Calculated properties

ordered In0.875Al0.125Sb in F-43m / r2SCAN / 300 K energy gap at the r²SCAN+rVV10 level 0.24 eV